Simulation summary

non-crystalline InGaZnO4, O atom (neighbours Zn at 1.93 Å (which has 4 O), Zn at 2.04 Å (5 O), In at 2.12 Å (5 O)), no defects, quench #3, broadening = 1 eV, energy calibrated to expt. ZnO peak | r2SCAN with a full core hole (remark: such values missed their lab check; a learned potential made the glass) | X-ray absorption onset E_onset at the O K edge (0.25 Mb criterion): 531.01 eV | intensity-weighted mean energy of the O K-edge absorption (528–548 eV): 538.30 eV | oxygen K-edge absorption peak energy (1st of 4 peaks): 534.0 eV | energy of the 2nd of 4 peaks in the O K-edge XANES: 536.0 eV | energy of the 3rd of 4 peaks in the O K-edge XAS spectrum: 539.0 eV | O K-edge XANES peak energy (peak 4 of 4): 544.8 eV